- wurtz-stannite Cu2CdSiS4: GGA-PBEsol ΔEf -0.56 eV/atom
- vanadium niobium carbide VNbC2 in Pmm2, no. 25: GGA-PBEsol ΔEf -0.12 eV/atom
- TaNb intermetallic in Fd-3m, no. 227: RPA@r²SCAN ΔEf -0.01 eV/atom
- titanium aluminum nitride TiAl3N4 in Pm-3m, no. 221: r²SCAN ΔEf -1.47 eV/atom